According to r2SCAN+rVV10, NaLi2SF (I4/mcm, tetragonal) has a shear modulus G of 32 GPa and an elastic modulus of 78 GPa.

At the DFT-r2SCAN level, VRu3 (P-3m1) shows a shear modulus G of 106 GPa and an elastic modulus of 284 GPa.

According to r2SCAN+U, iron vanadate-I has a shear modulus G of 43 GPa and an elastic modulus of 113 GPa.

According to DFT-r2SCAN, Mn5Sc3Ti4O16 (P2/m, monoclinic) has a shear modulus G of 58 GPa and an elastic modulus of 155 GPa.

At the r2SCAN+rVV10 level, La3RhC4 (Immm, orthorhombic) shows a shear modulus G of 47 GPa and an elastic modulus of 126 GPa.

According to DFT (LDA), Ca2IrN (Cmcm, orthorhombic) has a shear modulus G of 36 GPa and an elastic modulus of 95 GPa.

At the r2SCAN+rVV10 level, Pt2Te3S (P-3m1) shows a shear modulus G of 32 GPa and an elastic modulus of 79 GPa.

At the r2SCAN+rVV10 level, KAgMgTe2 (I-4m2) shows a shear modulus G of 9 GPa and an elastic modulus of 25 GPa.

At the DFT-r2SCAN level, Hf2GaAl (Amm2, orthorhombic) shows a shear modulus G of 75 GPa and an elastic modulus of 189 GPa.

In the lab, SiC (phase not stated) shows a Young's modulus of 410 GPa (ceramic, sintered). In the lab, SiC (α, P63mc) shows a shear modulus of 177 GPa (ceramic, sintered). At the DFT-r2SCAN level, silicon carbide (P-3m1, trigonal) shows a shear modulus G of 191 GPa and an elastic modulus of 443 GPa.

According to DFT-r2SCAN, Rb3Nd3SeS5 (P63, hexagonal) has a shear modulus G of 23 GPa and an elastic modulus of 57 GPa.

According to r2SCAN+rVV10, BaTa36Re10P4 (P4/mmm, tetragonal) has a shear modulus G of 92 GPa and an elastic modulus of 237 GPa.

According to r2SCAN+rVV10, BaCu2O4 (P4/mnc, tetragonal) has a shear modulus G of 26 GPa and an elastic modulus of 70 GPa.

According to DFT-r2SCAN, tricadmium silicate (P4/nmm, tetragonal) has a shear modulus G of 45 GPa and an elastic modulus of 121 GPa.

At the DFT-r2SCAN level, Ta3Ru (Immm, orthorhombic) shows a shear modulus G of 95 GPa and an elastic modulus of 251 GPa.

At the DFT-r2SCAN level, Zr6RhGa2 (P-62m, hexagonal) shows a shear modulus G of 54 GPa and an elastic modulus of 141 GPa.